With r2SCAN, we obtain for CaAl2O(BO3)2 in R32 a volume of 13.1 Å³ per atom. Calculations on NaGaOSe in Pmc2_1 with r2SCAN+rVV10 yield a volume of 19.6 Å³ per atom.